Calculated properties

| formula | space group | system | functional | result |
|---|---|---|---|---|
| LiCaSb | Pnma, orthorhombic | - | r2SCAN | mean Bader basin volume (Li) 3.9 Å³; mean Bader basin volume (Ca) 15.5 Å³; mean Bader basin volume (Sb) 54.3 Å³ |
| FeOF | I4₁/a, tetragonal | - | r2SCAN+U | computed band gap 2.65 eV |
| YPtGa₆ | P4/mmm, tetragonal | - | r2SCAN | nearest neighbours (Ga–Ga) 2.38 Å; nearest neighbours (Pt–Ga) 2.55 Å; nearest neighbours (Y–Ga) 3.24 Å |
| Ba2La2CoTe2O12 | R-3 | - | r2SCAN+U | Curie Weiss temperature -33 K |
| La3Pd3Te4 | I-43d | - | r2SCAN+rVV10 | wavelength (dip in reflectance) 490 nm; reflectance (dip in reflectance) 36 % |
| Sc₃MoRu₄ | R3̄m, rhombohedral | - | r2SCAN | interband ε2 (0.5 eV) 23; interband ε2 (0.75 eV) 27; interband ε2 (1 eV) 24; interband ε2 (1.25 eV) 26; interband ε2 (1.5 eV) 40; interband ε2 (2 eV) 33 |
| EuAt₂ | P3̄m1, trigonal | - | r2SCAN+rVV10 | energy above hull 0.0 meV/atom; density 6.85 g/cm³; formation energy with spin-orbit coupling -1.438 eV/atom |
| Sc₄Bi₂SbAs | P2/m, monoclinic | 121Sb Mössbauer spectrum | r2SCAN+rVV10 | isomer shift against InSb (Sb) 1.37 mm/s; quadrupole coupling (Sb) 0.11 mm/s; field gradient Vzz (Sb) -0.25 ×10²¹ V/m²; field gradient's asymmetry (Sb) 0.09 |
| SrAgGa | Pnma, orthorhombic | - | r2SCAN | electrons per atom (filled shells, Ag 4d) 9.8; band centre from the Fermi level (filled shells, Ag 4d) -5.02 eV; electrons per atom (filled shells, Ga 4s) 1.6; band centre from the Fermi level (filled shells, Ga 4s) -6.01 eV; electrons per atom (filled shells, Ga 4p) 2.8; band centre from the Fermi level (filled shells, Ga 4p) -1.69 eV |
| K₂Mn₂O₃ | P2₁/c, monoclinic | - | HSE06 | sizes of the largest moments within atomic spheres (Mn) 3.93 μB |
| MoNi | P2₁/m, monoclinic | - | r2SCAN | nearest neighbours (Ni–Ni) 2.51 Å; nearest neighbours (Mo–Ni) 2.57 Å |
| ScPt₅Ga | P4/mmm, tetragonal | - | r2SCAN | interband ε2 (0.5 eV) 21; interband ε2 (0.75 eV) 30; interband ε2 (1 eV) 29; interband ε2 (1.25 eV) 21; interband ε2 (1.5 eV) 22; interband ε2 (2 eV) 32 |
| MnRhAu₂ | I4̄m2, tetragonal | - | r2SCAN | states at the Fermi level 0.58 per eV per atom |
| C₆H₁₅N₃O₇ | P2₁, monoclinic | - | r2SCAN+SOC | r2SCAN gap with the coupling 4.26 eV |
| HfZrBi | Pnma, orthorhombic | - | r2SCAN | plasma frequency 2.77 eV; rms Fermi velocity 3.51 ×10⁵ m/s; resistivity times mean free path 23.7 ×10⁻¹⁶ Ω m²; lowest plasma frequency 2.34 eV; highest plasma frequency 3.22 eV; resistivity times mean free path along best axis 17.9 ×10⁻¹⁶ Ω m² |
| LaNiAl6 | P4/mmm | - | r2SCAN | mean interband ε2 from 800 to 2500 nm 35 |